The (112̄0) surface of ZrTiAl (P6₃/mmc, No. 194) was studied in DFT-r2SCAN, where its surface energy σ equals 1.8 J/m².

The (011̄) surface of Ba₈Ca₇CdMo₈F₅₆ (P1, No. 1) was studied in r²SCAN+U, where its surface energy σ equals 0.5 J/m².

The (201) surface of Bi₈MnAl₇(BO₃)₁₆ (C2, No. 5) was studied in DFT-r2SCAN, where its surface energy σ equals 0.9 J/m².

The (001) surface of ZrMoMn (Imma, No. 74) was studied in DFT-r2SCAN, where its surface energy σ equals 2.4 J/m².

The (201) surface of BiAuTe (C2/m, No. 12) was studied in r²SCAN+rVV10, where its surface energy σ equals 0.3 J/m².

Within DFT-r2SCAN, the (21̄1̄2) surface of CaZn₂F₆ (P3̄1m, No. 162) is found to have a surface energy σ of 0.6 J/m².

The (100) surface of Cs₂RbYBr₆ (Fm3̄m, No. 225) was studied in DFT-r2SCAN (remark: perhaps lowered by a distortion), where its surface energy σ equals 0.1 J/m².

Within DFT-r2SCAN, the (0001) surface of Zr₅NiSb₃ (P6₃/mcm, No. 193) (no spin) is found to have a surface energy σ of 1.4 J/m².

Within DFT-r2SCAN, the (201) surface of Ba2LuAuO4 (P4/mmm) (remark: may be polar) is found to have a surface energy σ of 0.9 J/m².

The (201) surface of Nb₄NiSi (P4/mcc, No. 124) (no spin) was studied in DFT-r2SCAN, where its surface energy σ equals 2.7 J/m².

The (130) surface of Nb₃AlC (Cmcm, No. 63) was studied in DFT-r2SCAN, where its surface energy σ equals 2.3 J/m².

The (001) surface of perovskite gadolinium chromite was studied in DFT-r2SCAN, where its surface energy σ equals 1.8 J/m².

Within DFT-r2SCAN, the (11-23) surface of CaAcAl (P63/mmc) is found to have a surface energy σ of 0.9 J/m².

The (110) surface of TaW₃ (Fm3̄m, No. 225) was studied in DFT-r2SCAN, where its surface energy σ equals 3.4 J/m².

Within DFT-PBEsol, the (210) surface of Ti₃B₂ (P4/mbm, No. 127) is found to have a surface energy σ of 3.0 J/m².

The (101̄0) surface of Zn₃₅FeO₃₆ (P3m1, No. 156) was studied in DFT-r2SCAN, where its surface energy σ equals 1.1 J/m².

Within DFT-r2SCAN, the (201) surface of strontium thiocyanate (Sr(SCN)₂) (C2/c, No. 15) is found to have a surface energy σ of 0.3 J/m².

Within DFT-r2SCAN, the (100) surface of ZrMnFe (Amm2, No. 38) is found to have a surface energy σ of 2.2 J/m².

The (111̄) surface of Mn₁₆TiSi₁₅O₄₈ (P1, No. 1) was studied in r²SCAN+U, where its surface energy σ equals 0.8 J/m².

Within r²SCAN+rVV10, the (210) surface of In₂BiSe (P4/mmm, No. 123) is found to have a surface energy σ of 0.5 J/m².

Within DFT-r2SCAN, the (202̄1) surface of NbReSi (P6̄2m, No. 189) is found to have a surface energy σ of 2.4 J/m².

Within DFT-r2SCAN, the (102) surface of V₄W₃ (I4/mmm, No. 139) is found to have a surface energy σ of 3.4 J/m².

Within DFT-r2SCAN, the (100) surface of Ba₂₄RhSn₇O₄₀ (I4̄, No. 82) is found to have a surface energy σ of 0.9 J/m².

Within DFT-r2SCAN, the (110) surface of Ti₇GeO₁₆ (Pc, No. 7) is found to have a surface energy σ of 1.1 J/m².

Within r²SCAN+rVV10, the (011) surface of CuCdAlTe₃ (C222₁, No. 20) is found to have a surface energy σ of 0.5 J/m².

The (221) surface of double perovskite Ba₂NiMoO₆ was studied in r²SCAN+U+rVV10, where its surface energy σ equals 1.3 J/m².

The (111) surface of Heusler Co₂TiSn (Fm3̄m, No. 225) was studied in DFT-r2SCAN, where its surface energy σ equals 2.6 J/m².

The (100) surface of calcium bismuth niobate (CaBi₂Nb₂O₉) (Cmc2₁, No. 36) was studied in DFT-r2SCAN, where its surface energy σ equals 0.9 J/m².

The (201) surface of GeVO(PO₄) (P1̄, No. 2) was studied in DFT-r2SCAN, where its surface energy σ equals 0.6 J/m².

Within DFT-r2SCAN, the (202̄1) surface of PtTl (P6₃/mmc, No. 194) is found to have a surface energy σ of 0.9 J/m².

The (101̄2) surface of ScWSi (P6̄2m, No. 189) was studied in DFT (LDA), where its surface energy σ equals 2.4 J/m².

Within DFT-r2SCAN, the (101̄0) surface of CaPd₅ (P6/mmm, No. 191) is found to have a surface energy σ of 1.4 J/m².